With HSE06, we obtain for a vacancy of N next to interstitial H in beta-Si3N4 (P63/m) (on the N site with 3 Si neighbours at a mean 1.73 Å, net spin 0 μB at charge 0 and 1 μB at charge -1, in a metastable form at charge -1) (remark: one charge is never the lowest (negative U)) a transition level above valence band (0/-1) of 4.81 eV and a transition level below conduction band (0/-1) of 0.96 eV.
With G₀W₀@r²SCAN + r²SCAN relaxation energies, we obtain for Er on Zn's site in Zn4SeS3 (P-43m) (an ordered alloy) (remark: a charge may not be stable; the host's gap may be too narrow; the carriers may be the host's own; not converged with the cell's size; not checked against measurements; 4f levels left out) a transition level above valence band (+1/-1) of 3.28 eV.
With r²SCAN+rVV10 with HSE06 band edges, we obtain for the N$_\text{Sb}$ defect in ordered Ga$_{0.5}$Al$_{0.5}$Sb (P$\bar{4}$m2, #115) (an ordered alloy) (remark: spin-orbit coupling matters here, and is left out; a charge may not be stable) a transition level above valence band (0/-1) of 1.04 eV, a transition level below conduction band (0/-1) of 0.05 eV, a transition level above valence band (-1/-2) of 1.08 eV and a transition level below conduction band (-1/-2) of 0.01 eV.
Calculations on the Vac$_\text{Te}$–H$_\text{i}$ complex in CdTe (in its lowest form at each charge) with HSE06 (remark: not checked against measurements) yield a transition level above valence band (+1/-1) of 1.48 eV, a pressure coefficient of the transition level's height above the valence band (+1/-1) of -121 meV/GPa and a pressure coefficient of the transition level's depth below the conduction band (+1/-1) of 207 meV/GPa.
Calculations on S on Sb's site in Al2SbAs (P-4m2) (an ordered alloy) with r²SCAN+rVV10 with HSE06 band edges + a hydrogenic model with r²SCAN's band mass (remark: spin-orbit coupling matters here, and is left out; this method missed its lab check) yield a transition level above valence band (+1/0) of 1.31 eV and a transition level below conduction band (+1/0) of 0.02 eV.
With r²SCAN, we obtain for the Ga$_\text{In}$–O$_\text{i}$ complex in bixbyite In$_{2}$O$_{3}$ (in its lowest form at each charge) (remark: one charge would lose its carrier to a band; not checked against measurements) a transition level above valence band (+2/+1) of -0.24 eV, a pressure coefficient of the transition level's height above the valence band (+2/+1) of -34 meV/GPa and a pressure coefficient of the transition level's depth below the conduction band (+2/+1) of 68 meV/GPa.
With HISS, we obtain for the Li$_\text{Ga}$–Mg$_\text{Ga}$ complex in GaN (net spin 2 μB at charge +1 and 1 μB at charge 0) (remark: the same atoms are lower as another defect; this method missed its lab check) a transition level above valence band (+1/0) of 0.92 eV and a transition level below conduction band (+1/0) of 3.14 eV.
Calculations on the Al$_\text{Y}$–Al$_\text{Y}$ complex in cubic Y$_{2}$O$_{3}$ (Ia$\bar{3}$, #206) (in its lowest form at each charge) with r²SCAN (remark: not checked against measurements) yield a transition level above valence band (0/-1) of 4.41 eV, a pressure coefficient of the transition level's height above the valence band (0/-1) of 20 meV/GPa and a pressure coefficient of the transition level's depth below the conduction band (0/-1) of 7 meV/GPa.
Calculations on the Be$_\text{B}$–Vac$_\text{N}$ complex in zincblende BN (in its lowest form at each charge) with r²SCAN (remark: not checked against measurements) yield a transition level above valence band (+2/+1) of 0.41 eV, a pressure coefficient of the transition level's height above the valence band (+2/+1) of -17 meV/GPa and a pressure coefficient of the transition level's depth below the conduction band (+2/+1) of 20 meV/GPa.
Calculations on the Be$_\text{Al}$ defect in ordered In$_{0.75}$Al$_{0.25}$As (P$\bar{4}$3m, #215) (an ordered alloy) with r²SCAN+rVV10 with HSE06 band edges + a hydrogenic model with r²SCAN's band mass (remark: spin-orbit coupling matters here, and is left out; this method missed its lab check) yield a transition level above valence band (0/-1) of 0.04 eV and a transition level below conduction band (0/-1) of 0.99 eV.
Calculations on the Ag$_\text{Zn}$–Vac$_\text{Zn}$ complex in ZnO (net spin 1 μB at charge 0 and 0 μB at charge -1) with r²SCAN (remark: depends on the cell's size; this method missed its lab check) yield a transition level above valence band (0/-1) of 0.14 eV and a transition level below conduction band (0/-1) of 1.12 eV.
With G₀W₀@r²SCAN + r²SCAN relaxation energies, we obtain for the Be$_\text{Sc}$ defect in cubic Sc$_{2}$O$_{3}$ (on the 24d site with 6 O neighbours at a mean 2.12 Å) (remark: a charge may not be stable; the host's gap may be too narrow; the carriers probably lie mostly on the host's atoms; not converged with the cell's size; not checked against measurements) a transition level above valence band (+3/+2) of 1.04 eV and a transition level above valence band (+2/+1) of 0.48 eV.
Calculations on Sb on La's site in hexagonal La2O3 (P-3m1) (net spin 0 μB at charge +2 and 1 μB at charge +1, in a metastable form at charge +1) with HSE06 (remark: one charge is never the lowest (negative U)) yield a transition level above valence band (+2/+1) of 3.37 eV and a transition level below conduction band (+2/+1) of 1.87 eV.
Calculations on adjacent substitutional iron (on the tungsten site) and oxygen (on the selenium site) in free-standing monolayer 2H-WSe$_{2}$ with r²SCAN+rVV10 (remark: such values missed their lab check) yield a transition level above valence band (+1/0) of 0.14 eV, a transition level below conduction band (+1/0) of 1.56 eV, a transition level relative to the vacuum level (+1/0) of -5.21 eV, a transition level above valence band (0/-1) of 1.00 eV, a transition level below conduction band (0/-1) of 0.71 eV and a transition level relative to the vacuum level (0/-1) of -4.35 eV.
With r²SCAN, we obtain for S on O's site in HfZrO4 (Pc) (on the O site with 2 Hf + 1 Zr neighbours at a mean 2.11 Å, net spin 1 μB at charge +1 and 0 μB at charge 0) (remark: one charge is never the lowest (negative U); this method missed its lab check) a transition level above valence band (+1/0) of 0.88 eV and a transition level below conduction band (+1/0) of 3.59 eV.
With HSE06, we obtain for the Ga$_\text{Si}$–Ga$_\text{Si}$ complex in Si (net spin 1 μB at charge -1 and 0 μB at charge -2) (remark: the pair isn't bound at some charges) a transition level above valence band (-1/-2) of 0.91 eV and a transition level below conduction band (-1/-2) of 0.23 eV.